* amorphous InGaZnO4 (cooled at 270 K/ps), Ga atom (bonded to 5 O; 3.98 Å from the defect) at an O vacancy holding two H (charge +2; as one H on metal and a hydroxyl; the missing O was bonded to 3 Zn; nearest metals Zn at 1.8 Å, Zn at 2.2 Å, Zn at 2.5 Å, Zn at 3.2 Å and In at 3.7 Å): LAK on r2SCAN geometries (remark: such values missed their lab check; a learned potential made the glass) gallium-71 quadrupolar coupling C_Q 13.9 MHz